Simulation summary

We ran LDA on a sheet of VPBr (space group P3m1) (1 layer) and found that its density of states within about 0.2 eV of the Fermi energy is 0.847 states/eV per atom, its DOS spin polarization near E<sub>F</sub> is 94.04 % and its maximum local spin moment is 0.934 μB.
We ran PBEsol on the (11-20) surface of Ru2NiCu (space group R-3m) (7.8 Å film) and found that its density of states within about 0.2 eV of the Fermi energy is 1.492 states/eV per atom.
When Zr<sub>4</sub>CoAu (space group I422, tetragonal) is calculated with PBE, the density of states within about 0.2 eV of the Fermi energy is 1.289 states/eV per atom, the G<sub>VRH</sub> is 22.02 GPa, the VRH-averaged elastic modulus E is 62.41 GPa, the C11 is 167.9 GPa, the C12 is 128.3 GPa and the C13 is 89.74 GPa.
When CSi<sub>3</sub> (space group R3m, rhombohedral) is calculated with PBEsol, the density of states within about 0.2 eV of the Fermi energy is 0.223 states/eV per atom and the average electron speed at the Fermi level is 8.080 10⁵ m/s.
We ran BLYP on the (110) face of Fe<sub>2</sub>CoNi (space group P4/mmm, tetragonal) (4.1 Å slab) (remark: doubtful: the cells may differ in a second way, such as a distortion that only some of them made, so their differences needn't come from the stated change) and found that its density of states within about 0.2 eV of the Fermi energy is 0.727 states/eV per atom and its DOS spin polarization near E<sub>F</sub> is -61.21 %.
When a sheet of CoSO (space group P3m1) (2 layers) is calculated with PBE+D3(BJ), the density of states within about 0.2 eV of the Fermi energy is 1.170 states/eV per atom, the DOS spin polarization near E<sub>F</sub> is -6.45 % and the maximum local spin moment is 0.110 μB.
We ran WC on the (11-20) face of ordered Ta<sub>0.5</sub>Nb<sub>0.5</sub>C (space group R-3m, rhombohedral) (4.7 Å slab) and found that its density of states within about 0.2 eV of the Fermi energy is 0.577 states/eV per atom.
When the (110) surface of PtAu (space group P4/mmm) (12.1 Å film) is calculated with PBEsol (remark: doubtful: the k-mesh, or the interpolation on it, may be too coarse), the density of states within about 0.2 eV of the Fermi energy is 0.969 states/eV per atom.
We ran RPBE on the (010) surface of AuCu3Sn4 (space group C2/m) (4.2 Å film) (remark: doubtful) and found that its density of states within about 0.2 eV of the Fermi energy is 0.361 states/eV per atom.
We ran r2SCAN on CsCl-type LaHg and found that its density of states within about 0.2 eV of the Fermi energy is 1.358 states/eV per atom and its average electron speed at the Fermi level is 3.189 10⁵ m/s.
We ran PBEsol on CoAg (space group R-3m, rhombohedral) and found that its density of states within about 0.2 eV of the Fermi energy is 1.113 states/eV per atom, its average electron speed at the Fermi level is 3.230 10⁵ m/s, its DOS spin polarization near E<sub>F</sub> is -74.24 % and its maximum local spin moment is 1.747 μB.
When the (11-20) face of A7 Sb (8.8 Å slab) is calculated with PBE+D4 (remark: doubtful), the density of states within about 0.2 eV of the Fermi energy is 0.208 states/eV per atom.